{"compound": "N_O near the a-HfO₂/a-SiO₂ interface", "system": "1.3 Å deep in the a-HfO₂ layer measured from interface 1, bonded to 3 Hf", "method": "HSE", "remark": "one site in one model; includes a wider rearrangement of the stack; not converged with the cell's size; an unsure charge correction; this method missed its lab check", "ε(+5/+2) − E_VBM, a-HfO₂ [eV]": 1.65, "thermodynamic transition level (+5/+2), energy below the conduction band minimum of amorphous HfO₂ [eV]": 3.91, "ε(+5/+2) − E_VBM, a-SiO₂ [eV]": 2.46, "thermodynamic transition level (+5/+2), energy below the conduction band minimum of amorphous SiO₂ [eV]": 5.01}